DFT results

* Pt$_{3}$Cu [Cmmm, No. 65]: r²SCAN E$_{f}$ -0.14 eV per atom
* TiNbAs [Pnma, No. 62], (2 1 0) slab: r²SCAN E$_{surf}$ 1.67 J/m²
* Sr$_{2}$CaF$_{6}$ [Immm, No. 71]: an estimate of Eu²⁺'s light (r2SCAN+U ΔSCF and a learned potential's force constants) estimated energy difference between the Eu(II) absorption and emission maxima 0.14 eV, estimated Eu²⁺ emission bandwidth at room temperature 151 meV
* Li3AgZn [R3m], (0001) surface: r²SCAN (remark: on the second side of (0001), N next to Li, H to Li and Zn) adsorption energy ΔE$_{ads}$ of NH$_{3}$ dissociated into neighboring fragments, calculated with r2SCAN -1.74 eV
* Zn$_{3}$PI$_{2}$Br [Pm, No. 6]: r2SCAN+rVV10 crystal density 4.78 g/cm3, signed distance to the hull of all other phases (positive above) 10 meV atom⁻¹, cohesive energy (E$_{coh}$) 2.45 eV per atom
* antifluorite Mg2Ge [Fm-3m], neutral Mg vacancy, Mg-rich: r²SCAN E$_{form}$ 1.60 eV
* W$_{2}$MoMn$_{3}$B$_{4}$ [Amm2, No. 38], (0 1 1) slab: r²SCAN E$_{surf}$ 2.89 J/m²
* AgIn(SeO$_{4}$)$_{2}$ [C2/m, No. 12]: DD-r2SCANH with spin-orbit coupling calculated VBM–CBM gap 4.61 eV
* Pb8Zr5Ti3O24 [Pm], In on Zr's site: the study of a defect (r2SCAN, along one configuration coordinate) full width at half maximum of the defect emission at room temperature 0.56 eV, HR factor of the defect 18.4
* Ti$_{2}$VIn [P4/mmm, No. 123]: PBEsol magnetization M 0.00 μB/atom
* LaAg(CO$_{3}$)$_{2}$ [C2/c, No. 15]: HSE06 magnetization M 0.00 μB/atom
* Hg3Se2S [Imm2]: r2SCAN+rVV10 cell volume per atom 27.8 Å3/atom
* Cd$_{2}$Zn$_{2}$TeSe$_{3}$ [C2, No. 5]: DD-r2SCANH with spin-orbit coupling offset of the lowest direct gap above the band gap computed with DD-r²SCANH 0.00 eV
* KGe$_{3}$AsP$_{2}$ [Pnma, No. 62]: r2SCAN+rVV10 crystal density 3.86 g/cm3, signed distance to the hull of all other phases (positive above) 8 meV atom⁻¹, cohesive energy (E$_{coh}$) 3.57 eV per atom
* CuHgInTe$_{3}$ [C222$_{1}$, No. 20], (0 1 0) slab: HSE06, as a correction to r2SCAN+rVV10 ionization energy of the lowest-energy surface (HSE06) 4.92 eV, electron affinity (EA) from the HSE06 hybrid functional 4.10 eV
* BiAlSe3 [Ama2]: r2SCAN+rVV10 crystal density 5.38 g/cm3, signed distance to the hull of all other phases (positive above) 32 meV atom⁻¹, cohesive energy (E$_{coh}$) 3.56 eV per atom
* Sc5Se6 [C2/m], compare: mixture: PBEsol against the same mixture relaxed again PBEsol decomposition energy ΔE$_{decomp}$ (compound minus competing-phase mixture) -23 meV atom⁻¹
* D03 LaMg$_{3}$, (1 1 0) slab: RPBE adsorption energy of atomic hydrogen at the GGA-RPBE level -0.41 eV
* Sr$_{2}$InRuO$_{6}$ [C2/m, No. 12], (1 1 $\bar{1}$) slab: r²SCAN E$_{surf}$ 1.24 J/m²
* MgGeAs$_{2}$ [I$\bar{4}$2d, No. 122]: r²SCAN shear modulus 29 GPa, Young's modulus E 76 GPa
* AgCu$_{2}$PSe$_{4}$ [P$\bar{4}$2m, No. 111]: HSE06 calculated VBM–CBM gap 1.64 eV
* Y$_{2}$IrGa$_{3}$ [Pmc2$_{1}$, No. 26]: r2SCAN+rVV10 magnetization M 0.00 μB/atom
* LiVMoO$_{6}$ [P2$_{1}$/m, No. 11]: HSE06 E$_{f}$ -2.16 eV per atom
* lisitsynite (KSi$_{2}$BO$_{6}$): DD-r2SCANH calculated VBM–CBM gap 9.92 eV